Computed values

formula, case, functional, remark, result
gas-phase reaction ZrCl3(acac) → ZrCl3 + acac, acac: acetylacetonato, a collision-limit estimate on ωB97M(2)//PBE0-D3(BJ), not checked against measurements, upper limit of log10 k∞ (k∞ in s⁻¹) at 200 °C -35.1; upper limit of log10 k∞ (k∞ in s⁻¹) at 300 °C -25.5; upper limit of log10 k∞ (k∞ in s⁻¹) at 400 °C -18.7
low-density amorphous structure of InGaZnO₄ at 5.24 grams per cubic centimetre, "Ga atom (bonded to 4 O; 3.24 Å from the defect) at interstitial H (charge -1; as a hydroxyl; nearest metals In at 2.6 Å, Zn at 2.6 Å, Ga at 3.0 Å, Ga at 3.0 Å and Ga at 3.1 Å)", HSE06 on r2SCAN geometries, "such values missed their lab check; a learned potential made the glass; metals trap two of the electrons, and in HSE06 such forms are almost never as stable as charge +1", ⁷¹Ga quadrupolar coupling constant C_Q -22.3 MHz